Relaxed structures from a DFT study of an adatom of In on free-standing monolayer 1T-SnSe2

They can include metastable forms and reference structures, such as a clean host or a free molecule. Learned potentials proposed many of the starting structures, and made any amorphous part.

A slab (InSe72Sn36, charge +1), relaxed in r2SCAN+rVV10:
109
Lattice="22.8928 0 0 -11.4464 19.8258 0 0 0 19" pbc="T T F"
Se 2.15 1.241 7.699
Se 20.745 1.241 7.698
Se 11.447 17.345 7.699
Se 5.739 1.098 7.89
Se 9.544 1.101 7.87
Se 13.349 1.101 7.869
Se 17.155 1.097 7.889
Se 0.001 4.394 7.949
Se 3.82 4.421 7.89
Se 7.639 4.411 7.859
Se 11.446 4.405 7.859
Se 15.254 4.411 7.858
Se 19.074 4.421 7.889
Se -1.896 7.712 7.89
Se 1.897 7.712 7.891
Se 5.725 7.715 7.87
Se 9.538 7.711 7.859
Se 13.355 7.711 7.859
Se 17.168 7.715 7.869
Se -3.813 11.016 7.878
Se 0 11.015 7.886
Se 3.814 11.016 7.878
Se 7.628 11.011 7.869
Se 11.447 11.005 7.859
Se 15.266 11.011 7.869
Se -5.716 14.328 7.891
Se -1.907 14.319 7.886
Se 1.908 14.319 7.885
Se 5.717 14.328 7.89
Se 9.528 14.308 7.889
Se 13.366 14.308 7.89
Se -7.641 17.629 7.95
Se -3.82 17.613 7.892
Se 0 17.621 7.878
Se 3.82 17.612 7.89
Se 7.642 17.629 7.948
Sn 0.001 0.001 8.383
Sn 5.758 3.325 9.446
Sn 9.548 3.309 9.444
Sn 13.346 3.309 9.443
Sn 17.136 3.324 9.444
Sn 7.64 6.614 9.445
Sn 11.447 6.609 9.437
Sn 15.254 6.614 9.443
Sn 9.539 9.903 9.444
Sn 13.355 9.903 9.444
Sn 11.447 13.178 9.445
Sn 3.887 -0.001 9.501
Sn 7.666 -0.001 9.462
Sn 11.447 0 9.451
Sn 15.228 -0.001 9.46
Sn 19.007 -0.001 9.499
Sn -1.942 3.367 9.499
Sn 1.942 3.367 9.5
Sn -3.831 6.64 9.46
Sn 3.832 6.64 9.461
Sn 0 6.65 9.495
Sn -5.722 9.914 9.451
Sn -1.909 9.923 9.463
Sn 1.909 9.923 9.463
Sn 5.723 9.914 9.451
Sn -7.612 13.188 9.461
Sn -3.807 13.211 9.463
Sn 0 13.217 9.463
Sn 3.807 13.211 9.462
Sn 7.613 13.188 9.461
Sn -9.502 16.461 9.501
Sn -5.687 16.501 9.497
Sn -1.898 16.518 9.463
Sn 1.899 16.518 9.462
Sn 5.687 16.501 9.495
Sn 9.502 16.461 9.5
Se 3.815 2.203 11.033
Se 7.638 2.214 11.031
Se 11.447 2.205 11.025
Se 15.256 2.214 11.029
Se 19.078 2.203 11.031
Se 5.736 5.508 11.031
Se 9.543 5.509 11.019
Se 13.351 5.509 11.018
Se 17.157 5.507 11.03
Se -3.823 8.825 11.039
Se 3.823 8.825 11.04
Se 7.633 8.811 11.026
Se 11.447 8.808 11.018
Se 15.261 8.811 11.025
Se -5.715 12.103 11.04
Se -1.906 12.116 11.044
Se 1.907 12.117 11.044
Se 5.716 12.103 11.039
Se 9.545 12.105 11.03
Se 13.348 12.105 11.03
Se 0.001 15.419 11.044
Se 11.446 15.421 11.032
Se -1.892 18.725 11.04
Se 1.893 18.725 11.039
In 0 0.001 11.101
Se -1.935 5.553 11.061
Se 1.935 5.553 11.062
Se 0 8.835 11.058
Se -7.605 15.374 11.062
Se -3.794 15.408 11.059
Se 3.795 15.409 11.057
Se 7.605 15.374 11.061
Se -5.67 18.725 11.063
Se 5.67 18.725 11.061
Se 0 2.565 11.301
Se -9.226 18.544 11.302
Se 9.226 18.544 11.3

A slab (InSe72Sn36, charge +2, net moment 1 μB), relaxed in HSE06:
109
Lattice="22.9362 0 0 -11.4681 19.8634 0 0 0 19" pbc="T T F"
Se 3.901 4.455 7.004
Se 15.217 4.457 7.004
Se 9.56 14.258 7.005
Se 5.721 1.093 7.116
Se 9.557 1.096 7.103
Se 13.395 1.095 7.11
Se 7.664 4.41 7.065
Se 11.453 4.411 7.064
Se -1.91 7.694 7.148
Se 1.899 7.715 7.106
Se 5.743 7.738 7.06
Se 9.559 7.724 7.053
Se 13.375 7.74 7.064
Se 17.218 7.716 7.11
Se -3.815 11.03 7.124
Se -0.006 11.029 7.12
Se 3.819 11.038 7.095
Se 7.639 11.021 7.061
Se 11.481 11.022 7.065
Se 15.298 11.039 7.103
Se -1.911 14.346 7.127
Se -5.735 14.355 7.129
Se 1.914 14.355 7.12
Se 5.737 14.362 7.106
Se 13.382 14.362 7.116
Se -3.831 17.653 7.129
Se 0.009 17.653 7.124
Se 3.851 17.671 7.148
Se 1.847 1.099 7.222
Se 17.271 1.101 7.215
Se -0.033 4.355 7.217
Se 19.151 4.356 7.215
Se -7.67 17.671 7.158
Se 7.681 17.715 7.216
Se 11.44 17.715 7.221
Se 21.028 1.102 7.371
Sn 2.087 3.41 8.538
Sn 17.031 3.41 8.537
Sn 9.559 16.351 8.539
Sn 5.789 3.315 8.639
Sn 13.329 3.315 8.636
Sn 7.658 6.627 8.624
Sn 11.459 6.627 8.626
Sn 3.855 6.664 8.632
Sn 15.262 6.663 8.636
Sn 5.736 9.931 8.643
Sn 9.559 9.918 8.625
Sn 7.625 13.193 8.633
Sn 11.492 13.193 8.639
Sn 9.559 3.31 8.65
Sn -3.833 6.646 8.713
Sn 0.014 6.646 8.712
Sn -5.733 9.943 8.676
Sn -1.91 9.941 8.696
Sn 1.913 9.943 8.669
Sn 13.381 9.93 8.651
Sn -7.634 13.235 8.68
Sn -3.818 13.243 8.693
Sn -0.001 13.243 8.688
Sn 3.814 13.236 8.669
Sn -9.539 16.529 8.722
Sn -5.723 16.547 8.706
Sn -1.909 16.548 8.693
Sn 1.904 16.547 8.696
Sn 5.72 16.529 8.712
Sn -7.616 19.861 8.722
Sn -3.81 19.857 8.68
Sn -0.008 19.857 8.676
Sn 3.797 19.861 8.713
Sn -1.91 3.338 8.865
Sn -11.442 19.848 8.869
Sn 7.622 19.849 8.864
Se 7.651 2.213 10.23
Se 11.468 2.212 10.227
Se 3.82 2.255 10.214
Se 15.297 2.252 10.209
Se 1.951 5.492 10.208
Se 5.74 5.521 10.187
Se 9.558 5.523 10.198
Se 13.377 5.519 10.188
Se 17.166 5.49 10.209
Se 3.83 8.828 10.221
Se 7.651 8.825 10.195
Se 11.464 8.824 10.198
Se 15.287 8.827 10.227
Se 1.916 12.136 10.243
Se 5.738 12.132 10.221
Se 9.557 12.132 10.187
Se 13.378 12.132 10.23
Se 7.688 15.428 10.209
Se 11.426 15.429 10.214
Se -1.91 5.552 10.324
Se -3.829 8.833 10.263
Se 0.012 8.834 10.26
Se -5.734 12.135 10.251
Se -1.908 12.137 10.259
Se -7.643 15.437 10.271
Se -3.819 15.447 10.264
Se 0.003 15.447 10.259
Se 3.824 15.437 10.26
Se -9.526 18.742 10.332
Se 5.705 18.741 10.324
Se -5.722 18.765 10.271
Se -1.908 18.762 10.251
Se 1.904 18.764 10.263
Se 0.022 2.22 10.473
Se 19.092 2.219 10.469
Se 9.557 18.734 10.473
In 21.025 1.103 11.996

A slab (InSe72Sn36, charge +2, net moment 1 μB), relaxed in HSE06:
109
Lattice="22.9362 0 0 -11.4681 19.8634 0 0 0 19" pbc="T T F"
Se 1.948 1.125 7.125
Se 5.769 1.123 7.077
Se 9.564 1.097 7.091
Se 13.374 1.097 7.094
Se 17.167 1.123 7.081
Se 20.988 1.125 7.125
Se 3.856 4.436 7.079
Se 7.665 4.425 7.065
Se 11.469 4.413 7.064
Se 15.272 4.425 7.067
Se 19.079 4.436 7.08
Se -1.9 7.711 7.136
Se 1.9 7.711 7.136
Se 5.731 7.734 7.092
Se 9.556 7.725 7.063
Se 13.381 7.724 7.063
Se 17.205 7.733 7.092
Se -3.816 11.038 7.123
Se 0.001 11.033 7.138
Se 3.817 11.039 7.125
Se 7.636 11.033 7.092
Se 11.468 11.013 7.063
Se 15.3 11.032 7.09
Se -1.912 14.347 7.136
Se 1.914 14.347 7.139
Se 9.555 14.306 7.078
Se 13.381 14.305 7.075
Se -5.74 14.362 7.132
Se 5.74 14.363 7.136
Se 0.001 17.65 7.124
Se 11.468 17.614 7.123
Se -3.839 17.654 7.132
Se 3.841 17.654 7.137
Se 0 4.355 7.196
Se -7.697 17.687 7.192
Se 7.696 17.686 7.196
Sn 0 0 8.534
Sn 5.796 3.346 8.641
Sn 9.575 3.317 8.639
Sn 13.362 3.317 8.641
Sn 17.14 3.346 8.643
Sn 7.66 6.634 8.639
Sn 11.468 6.621 8.629
Sn 15.276 6.634 8.641
Sn 9.553 9.913 8.639
Sn 13.383 9.913 8.638
Sn 11.468 13.171 8.639
Sn 7.684 0.002 8.672
Sn 11.468 -0.001 8.67
Sn 15.252 0.002 8.677
Sn 3.93 0.066 8.654
Sn 19.006 0.066 8.656
Sn 2.022 3.371 8.656
Sn 20.914 3.371 8.656
Sn 0 6.645 8.723
Sn -3.844 6.654 8.676
Sn 3.844 6.654 8.674
Sn -5.733 9.932 8.669
Sn -1.91 9.941 8.699
Sn 1.911 9.941 8.7
Sn 5.734 9.932 8.67
Sn -7.627 13.208 8.671
Sn -3.814 13.239 8.697
Sn 0 13.242 8.706
Sn 3.815 13.239 8.7
Sn 7.628 13.208 8.674
Sn 9.56 16.427 8.655
Sn 13.377 16.426 8.651
Sn -5.714 16.541 8.718
Sn -1.904 16.548 8.697
Sn 1.904 16.548 8.7
Sn 5.714 16.541 8.724
Se 3.853 2.224 10.23
Se 7.655 2.216 10.217
Se 11.468 2.214 10.218
Se 15.281 2.217 10.22
Se 19.086 2.224 10.232
Se 5.748 5.521 10.217
Se 9.561 5.52 10.2
Se 13.375 5.52 10.201
Se 17.189 5.522 10.219
Se 7.652 8.825 10.217
Se 11.468 8.824 10.199
Se 15.285 8.826 10.217
Se -5.736 12.134 10.249
Se 9.561 12.126 10.216
Se 13.377 12.126 10.215
Se 11.47 15.416 10.227
Se 0.001 2.182 10.256
Se -1.93 5.507 10.255
Se 1.931 5.507 10.255
Se -3.828 8.83 10.252
Se 0 8.832 10.277
Se 3.829 8.83 10.252
Se -1.913 12.139 10.268
Se 1.912 12.138 10.27
Se 5.736 12.133 10.252
Se -7.664 15.438 10.25
Se -3.821 15.448 10.273
Se 3.82 15.448 10.277
Se 7.665 15.438 10.255
Se -0.001 15.451 10.269
Se -9.578 18.772 10.253
Se -5.734 18.781 10.252
Se -1.908 18.764 10.25
Se 1.907 18.764 10.253
Se 5.735 18.781 10.256
Se 9.58 18.773 10.256
In 0.004 0.001 11.937

A slab (InSe72Sn36, charge +1), relaxed in HSE06:
109
Lattice="22.9362 0 0 -11.4681 19.8634 0 0 0 19" pbc="T T F"
Se 1.93 1.113 6.837
Se 5.752 1.113 6.831
Se 9.561 1.103 6.842
Se 13.375 1.103 6.84
Se 17.185 1.113 6.827
Se 21.007 1.113 6.835
Se 3.841 4.423 6.829
Se 7.657 4.42 6.831
Se 11.468 4.415 6.833
Se 15.28 4.42 6.828
Se 19.097 4.424 6.826
Se 5.736 7.728 6.84
Se 9.558 7.724 6.833
Se 13.379 7.724 6.833
Se 17.201 7.729 6.839
Se 7.643 11.032 6.84
Se 11.469 11.023 6.83
Se 15.294 11.033 6.841
Se 9.558 14.326 6.829
Se 13.38 14.326 6.83
Se 11.469 17.635 6.837
Se 0.001 4.394 6.868
Se -1.908 7.721 6.851
Se 1.909 7.721 6.852
Se -3.821 11.037 6.853
Se 0 11.035 6.857
Se 3.822 11.036 6.852
Se -1.912 14.347 6.859
Se 1.912 14.347 6.858
Se -5.736 14.351 6.856
Se 5.737 14.35 6.853
Se -7.662 17.666 6.873
Se -3.827 17.656 6.856
Se 0 17.655 6.854
Se 3.827 17.656 6.853
Se 7.663 17.666 6.869
Sn 0 0 8.325
Sn 3.868 0.026 8.39
Sn 7.662 0.002 8.409
Sn 11.469 0 8.41
Sn 15.275 0.002 8.405
Sn 19.069 0.025 8.386
Sn 1.956 3.337 8.388
Sn 5.763 3.327 8.393
Sn 9.565 3.314 8.4
Sn 13.372 3.314 8.398
Sn 17.175 3.327 8.389
Sn 20.981 3.337 8.385
Sn -3.832 6.635 8.404
Sn 0 6.634 8.418
Sn 3.833 6.635 8.405
Sn 7.653 6.626 8.399
Sn 11.469 6.621 8.398
Sn 15.284 6.626 8.398
Sn -5.734 9.932 8.409
Sn -1.911 9.936 8.418
Sn 1.912 9.936 8.417
Sn 5.734 9.932 8.409
Sn 9.556 9.923 8.399
Sn 13.381 9.923 8.399
Sn -7.638 13.227 8.408
Sn -3.819 13.24 8.42
Sn 0 13.242 8.423
Sn 3.819 13.24 8.418
Sn 7.639 13.227 8.406
Sn 11.469 13.21 8.392
Sn -5.723 16.547 8.424
Sn 5.724 16.547 8.42
Sn 9.556 16.502 8.388
Sn 13.381 16.5 8.39
Sn -1.907 16.551 8.421
Sn 1.908 16.551 8.419
Se 0 2.186 9.954
Se 3.828 2.211 9.958
Se 7.647 2.211 9.965
Se 11.469 2.209 9.968
Se 15.291 2.21 9.962
Se 19.108 2.211 9.955
Se -1.917 5.509 9.968
Se 1.916 5.509 9.97
Se 5.737 5.517 9.964
Se 9.558 5.518 9.963
Se 13.38 5.518 9.962
Se 17.2 5.516 9.961
Se -3.823 8.826 9.976
Se 0 8.827 9.983
Se 3.824 8.827 9.976
Se 7.647 8.827 9.968
Se 11.469 8.827 9.963
Se 15.29 8.827 9.967
Se -5.735 12.137 9.978
Se -1.911 12.138 9.985
Se 1.913 12.138 9.984
Se 5.736 12.138 9.977
Se 9.559 12.137 9.964
Se 13.378 12.136 9.964
Se -7.655 15.449 9.973
Se -3.823 15.449 9.987
Se 7.655 15.45 9.97
Se 11.468 15.443 9.958
Se 0.001 15.45 9.986
Se 3.824 15.45 9.984
Se -9.575 18.771 9.956
Se -5.739 18.769 9.973
Se -1.911 18.762 9.979
Se 1.913 18.762 9.977
Se 5.74 18.769 9.969
Se 9.575 18.771 9.954
In 0.002 0.001 12.174

A slab (InSe72Sn36, net moment 1 μB), relaxed in HSE06:
109
Lattice="22.9362 0 0 -11.4681 19.8634 0 0 0 19" pbc="T T F"
Se 1.907 1.096 6.903
Se 5.736 1.103 6.902
Se 9.556 1.093 6.907
Se 13.376 1.103 6.903
Se 17.205 1.096 6.903
Se 21.024 1.104 6.922
Se -0.01 4.414 6.903
Se 3.861 4.437 6.867
Se 7.646 4.419 6.894
Se 11.466 4.419 6.895
Se 15.252 4.436 6.869
Se 19.122 4.415 6.903
Se -1.913 7.71 6.91
Se 1.911 7.728 6.902
Se 5.738 7.723 6.894
Se 9.556 7.725 6.895
Se 13.374 7.723 6.895
Se 17.201 7.728 6.903
Se -3.83 11.041 6.914
Se 0.005 11.041 6.914
Se 3.813 11.041 6.907
Se 7.648 11.032 6.894
Se 11.464 11.032 6.895
Se 15.3 11.041 6.907
Se -5.733 14.338 6.914
Se -1.912 14.346 6.919
Se 1.909 14.338 6.914
Se 5.731 14.344 6.903
Se 9.556 14.301 6.868
Se 13.381 14.343 6.903
Se -7.659 17.664 6.91
Se -3.816 17.659 6.914
Se -0.008 17.659 6.914
Se 3.836 17.664 6.91
Se 7.64 17.664 6.904
Se 11.473 17.664 6.903
Sn 1.975 3.348 8.411
Sn 17.139 3.347 8.414
Sn 9.556 16.479 8.413
Sn -11.451 19.853 8.45
Sn 7.627 19.854 8.45
Sn 3.836 0 8.468
Sn 15.276 0 8.469
Sn -1.913 3.331 8.451
Sn 5.753 3.313 8.455
Sn 9.556 3.311 8.467
Sn 13.36 3.313 8.456
Sn -3.83 6.634 8.47
Sn 0.006 6.634 8.469
Sn 3.834 6.637 8.455
Sn 7.649 6.624 8.46
Sn 11.463 6.624 8.461
Sn 15.278 6.636 8.457
Sn -5.735 9.937 8.473
Sn -1.912 9.935 8.478
Sn 1.911 9.937 8.472
Sn 5.733 9.932 8.467
Sn 9.556 9.927 8.46
Sn 13.379 9.932 8.467
Sn -7.642 13.24 8.473
Sn -3.822 13.243 8.481
Sn -0.002 13.243 8.481
Sn 3.818 13.24 8.473
Sn 7.637 13.224 8.456
Sn 11.475 13.224 8.456
Sn -9.55 16.541 8.469
Sn 5.726 16.541 8.47
Sn -5.732 16.551 8.477
Sn -1.912 16.552 8.481
Sn 1.908 16.551 8.478
Sn -3.819 19.861 8.472
Sn -0.005 19.861 8.473
Se -0.013 2.2 10.035
Se 3.831 2.214 10.015
Se 7.636 2.206 10.032
Se 11.476 2.205 10.032
Se 15.281 2.213 10.017
Se 19.126 2.2 10.036
Se -1.912 5.509 10.027
Se 1.921 5.522 10.015
Se 5.733 5.517 10.017
Se 9.556 5.528 10.027
Se 13.379 5.517 10.018
Se 17.192 5.523 10.017
Se -3.834 8.82 10.04
Se 0.01 8.819 10.04
Se 3.816 8.821 10.032
Se 7.653 8.823 10.027
Se 11.459 8.823 10.027
Se 15.296 8.822 10.033
Se -5.736 12.138 10.041
Se -1.912 12.145 10.045
Se 1.912 12.138 10.041
Se 5.736 12.147 10.032
Se 9.556 12.139 10.018
Se 13.376 12.147 10.032
Se -7.659 15.445 10.04
Se -3.818 15.446 10.045
Se -0.006 15.446 10.045
Se 3.835 15.445 10.041
Se 7.646 15.439 10.017
Se 11.467 15.439 10.016
Se -9.565 18.764 10.026
Se -5.738 18.774 10.039
Se -1.912 18.761 10.041
Se 1.914 18.774 10.04
Se 5.742 18.765 10.027
Se 9.557 18.775 10.036
In 21.029 1.105 12.133

A slab (InSe72Sn36, net moment 1 μB), relaxed in HSE06:
109
Lattice="22.9362 0 0 -11.4681 19.8634 0 0 0 19" pbc="T T F"
Se 1.916 1.13 6.866
Se 5.767 1.124 6.866
Se 9.554 1.109 6.883
Se 13.383 1.108 6.883
Se 17.17 1.123 6.868
Se 21.02 1.13 6.868
Se -0.001 4.39 6.926
Se 3.842 4.435 6.885
Se 7.657 4.418 6.885
Se 11.468 4.422 6.888
Se 15.28 4.417 6.883
Se 19.096 4.433 6.885
Se -1.917 7.729 6.926
Se 1.918 7.73 6.927
Se 5.725 7.737 6.913
Se 9.563 7.731 6.902
Se 13.372 7.731 6.899
Se 17.212 7.735 6.908
Se -3.818 11.023 6.923
Se 0.001 11.031 6.933
Se 3.82 11.024 6.929
Se 7.64 11.029 6.915
Se 11.467 11.01 6.899
Se 15.295 11.029 6.909
Se -5.742 14.347 6.909
Se -1.901 14.343 6.917
Se 1.903 14.343 6.92
Se 5.742 14.348 6.916
Se 9.544 14.323 6.885
Se 13.39 14.322 6.881
Se -7.66 17.645 6.905
Se 0.002 17.641 6.898
Se 7.659 17.645 6.909
Se 11.467 17.631 6.875
Se -3.824 17.653 6.896
Se 3.825 17.652 6.901
Sn 0 0.004 8.349
Sn 3.869 0.029 8.419
Sn 7.662 0.001 8.446
Sn 15.275 0.001 8.449
Sn 19.068 0.029 8.422
Sn 1.958 3.337 8.438
Sn 5.762 3.326 8.443
Sn 9.565 3.314 8.45
Sn 13.372 3.314 8.449
Sn 17.175 3.326 8.442
Sn 20.978 3.337 8.441
Sn 9.555 16.501 8.431
Sn 13.382 16.5 8.427
Sn 11.468 0 8.452
Sn -3.831 6.634 8.476
Sn 0 6.628 8.494
Sn 3.831 6.634 8.478
Sn 7.651 6.626 8.468
Sn 11.468 6.621 8.463
Sn 15.285 6.626 8.464
Sn -5.733 9.931 8.481
Sn -1.911 9.934 8.495
Sn 1.911 9.934 8.498
Sn 5.734 9.932 8.488
Sn 9.555 9.924 8.473
Sn 13.381 9.924 8.469
Sn -7.638 13.228 8.469
Sn -3.819 13.241 8.482
Sn 0 13.242 8.49
Sn 3.82 13.241 8.488
Sn 7.638 13.229 8.474
Sn 11.468 13.213 8.455
Sn -5.724 16.55 8.465
Sn 5.724 16.55 8.473
Sn -1.908 16.551 8.466
Sn 1.908 16.551 8.47
Se 0.001 2.18 10
Se 3.833 2.225 10.005
Se 7.649 2.206 10.009
Se 11.468 2.217 10.016
Se 15.288 2.207 10.009
Se 19.102 2.226 10.007
Se -1.931 5.498 10.039
Se 1.93 5.496 10.039
Se 5.731 5.507 10.028
Se 9.568 5.508 10.025
Se 13.37 5.509 10.023
Se 17.204 5.508 10.025
Se 7.649 8.834 10.043
Se 11.47 8.824 10.032
Se 15.288 8.835 10.038
Se -5.745 12.137 10.045
Se 9.551 12.135 10.033
Se 13.387 12.134 10.03
Se -7.655 15.454 10.02
Se -3.825 15.466 10.038
Se -0.001 15.457 10.04
Se 3.823 15.466 10.043
Se 7.657 15.456 10.025
Se 11.47 15.464 10.008
Se -9.581 18.769 9.988
Se -5.725 18.767 10.011
Se -1.92 18.761 10.021
Se 1.92 18.762 10.023
Se 5.725 18.768 10.016
Se 9.584 18.77 9.991
Se -3.826 8.825 10.051
Se -0.001 8.834 10.063
Se 3.825 8.824 10.055
Se -1.906 12.138 10.055
Se 1.904 12.138 10.058
Se 5.745 12.138 10.051
In 11.482 19.827 12.134

A slab (InSe72Sn36, charge -1), relaxed in r2SCAN+rVV10:
109
Lattice="22.8928 0 0 -11.4464 19.8258 0 0 0 19" pbc="T T F"
Se 1.971 1.138 6.908
Se 5.728 1.122 6.935
Se 17.164 1.121 6.929
Se 20.922 1.138 6.905
Se 3.835 4.4 6.935
Se 7.644 4.413 6.948
Se 15.251 4.414 6.944
Se 19.058 4.402 6.929
Se 11.448 11 6.948
Se 9.555 14.305 6.935
Se 13.339 14.306 6.937
Se 11.447 17.55 6.909
Se 9.563 1.108 6.958
Se 13.333 1.107 6.955
Se 0 4.397 6.971
Se 11.448 4.389 6.951
Se -1.887 7.723 6.965
Se 1.886 7.724 6.967
Se 5.741 7.727 6.959
Se 9.525 7.718 6.952
Se 13.371 7.718 6.952
Se 17.154 7.726 6.955
Se -3.812 11.017 6.975
Se 0 10.999 6.979
Se 3.812 11.018 6.976
Se 7.626 10.992 6.958
Se 15.269 10.991 6.958
Se -5.7 14.332 6.969
Se -1.922 14.327 6.98
Se 1.923 14.327 6.979
Se 5.701 14.33 6.966
Se -7.639 17.627 6.976
Se -3.815 17.597 6.968
Se 0 17.62 6.975
Se 3.815 17.6 6.964
Se 7.641 17.629 6.971
Sn -0.003 0.002 8.381
Sn 3.855 0.028 8.501
Sn 7.644 0.001 8.537
Sn 11.45 0.001 8.545
Sn 15.252 0.002 8.535
Sn 19.035 0.029 8.499
Sn 1.95 3.328 8.501
Sn 5.748 3.319 8.519
Sn 9.548 3.305 8.532
Sn 13.352 3.306 8.531
Sn 17.146 3.319 8.516
Sn 20.939 3.328 8.496
Sn -3.821 6.618 8.534
Sn -0.002 6.617 8.549
Sn 3.82 6.619 8.538
Sn 7.636 6.614 8.532
Sn 11.45 6.608 8.535
Sn 15.26 6.612 8.533
Sn -5.721 9.911 8.544
Sn 5.722 9.914 8.544
Sn 9.538 9.907 8.531
Sn 13.359 9.906 8.532
Sn -7.624 13.206 8.538
Sn 7.625 13.209 8.537
Sn 11.447 13.189 8.52
Sn -5.715 16.517 8.55
Sn 5.716 16.52 8.546
Sn 9.54 16.475 8.501
Sn 13.35 16.474 8.504
Sn -1.908 9.913 8.554
Sn 1.907 9.915 8.554
Sn -3.812 13.214 8.555
Sn 0.001 13.217 8.56
Sn 3.814 13.218 8.555
Sn -1.903 16.521 8.554
Sn 1.908 16.522 8.553
Se -0.002 2.224 10.083
Se 3.819 2.205 10.089
Se 7.632 2.23 10.11
Se 11.448 2.208 10.115
Se 15.263 2.227 10.11
Se 19.075 2.206 10.089
Se -1.896 5.481 10.112
Se 1.894 5.482 10.113
Se 5.746 5.494 10.11
Se 9.523 5.499 10.11
Se 13.37 5.498 10.112
Se 17.15 5.495 10.11
Se -3.818 8.824 10.128
Se 0.001 8.807 10.133
Se 3.818 8.828 10.127
Se 7.634 8.811 10.113
Se 11.446 8.83 10.11
Se 15.259 8.81 10.116
Se -5.711 12.104 10.128
Se -1.924 12.105 10.138
Se 1.926 12.105 10.137
Se 5.712 12.106 10.127
Se 9.561 12.103 10.11
Se 13.331 12.103 10.111
Se -7.644 15.445 10.113
Se -3.818 15.423 10.132
Se 0.002 15.441 10.137
Se 3.821 15.423 10.132
Se 7.646 15.446 10.113
Se 11.446 15.417 10.091
Se -9.521 18.716 10.084
Se -5.752 18.725 10.112
Se -1.892 18.719 10.127
Se 1.896 18.721 10.127
Se 5.751 18.727 10.112
Se 9.52 18.716 10.084
In 22.888 0.003 12.095

A slab (InSe72Sn36, charge -1), relaxed in r2SCAN+rVV10:
109
Lattice="22.8928 0 0 -11.4464 19.8258 0 0 0 19" pbc="T T F"
Se 3.855 4.399 6.916
Se 15.226 4.427 6.934
Se 1.89 7.717 6.948
Se 5.751 7.72 6.947
Se 7.637 10.987 6.948
Se 5.709 14.332 6.95
Se 9.565 14.289 6.92
Se 1.934 1.113 6.953
Se 5.711 1.109 6.957
Se 9.559 1.109 6.965
Se 13.335 1.114 6.963
Se 17.199 1.116 6.967
Se 20.955 1.119 6.985
Se -0.002 4.397 6.964
Se 7.643 4.407 6.957
Se 11.442 4.391 6.963
Se 19.08 4.374 6.967
Se -1.888 7.708 6.962
Se 9.529 7.717 6.961
Se 13.365 7.722 6.963
Se 17.149 7.721 6.963
Se -3.818 11.011 6.964
Se 0.002 10.993 6.953
Se 3.818 11.014 6.951
Se 11.451 11.004 6.959
Se 15.266 10.994 6.966
Se -5.703 14.325 6.962
Se -1.924 14.328 6.957
Se 1.928 14.328 6.953
Se 13.342 14.326 6.959
Se -7.633 17.624 6.964
Se -3.811 17.602 6.961
Se 0.002 17.628 6.963
Se 3.828 17.608 6.963
Se 7.638 17.629 6.967
Se 11.45 17.594 6.955
Sn 15.25 0 8.546
Sn -1.906 3.325 8.531
Sn 1.978 3.338 8.473
Sn 5.747 3.305 8.528
Sn 9.54 3.304 8.548
Sn 13.334 3.307 8.54
Sn 17.1 3.345 8.486
Sn -3.821 6.619 8.545
Sn 0.006 6.62 8.538
Sn 3.829 6.621 8.519
Sn 7.637 6.61 8.537
Sn 11.444 6.611 8.549
Sn 15.25 6.626 8.539
Sn -5.722 9.916 8.545
Sn -1.907 9.915 8.54
Sn 1.91 9.916 8.528
Sn 5.726 9.912 8.531
Sn 9.541 9.908 8.539
Sn 13.356 9.913 8.548
Sn -7.624 13.214 8.544
Sn -3.812 13.216 8.541
Sn 0.001 13.217 8.531
Sn 3.815 13.215 8.529
Sn 7.627 13.201 8.522
Sn 11.458 13.197 8.531
Sn 9.545 16.445 8.477
Sn -9.524 16.51 8.54
Sn -5.715 16.517 8.543
Sn -1.904 16.519 8.54
Sn 1.906 16.521 8.539
Sn 5.717 16.512 8.541
Sn -11.423 19.813 8.519
Sn -7.613 19.82 8.538
Sn -3.808 19.822 8.542
Sn -0.002 19.824 8.545
Sn 7.615 19.815 8.532
Se 0.007 2.233 10.129
Se 3.815 2.212 10.094
Se 7.627 2.221 10.125
Se 11.449 2.198 10.127
Se 15.264 2.239 10.113
Se 19.077 2.204 10.131
Se -1.885 5.485 10.122
Se 1.899 5.489 10.096
Se 5.738 5.496 10.106
Se 9.519 5.501 10.126
Se 13.373 5.497 10.12
Se 17.14 5.488 10.113
Se -3.816 8.83 10.126
Se 0.007 8.809 10.115
Se 3.812 8.827 10.109
Se 7.63 8.812 10.114
Se 11.443 8.832 10.127
Se 15.268 8.812 10.127
Se -5.701 12.106 10.124
Se -1.917 12.109 10.117
Se 1.925 12.106 10.109
Se 5.708 12.111 10.11
Se 9.556 12.109 10.108
Se 13.337 12.11 10.126
Se -7.633 15.44 10.125
Se -3.809 15.417 10.12
Se 0.002 15.433 10.117
Se 3.82 15.416 10.116
Se 7.642 15.438 10.099
Se 11.44 15.417 10.098
Se -9.514 18.712 10.117
Se -5.741 18.718 10.124
Se -1.888 18.711 10.124
Se 1.891 18.716 10.126
Se 5.754 18.717 10.123
Se 9.516 18.705 10.132
In 20.998 1.096 12.084
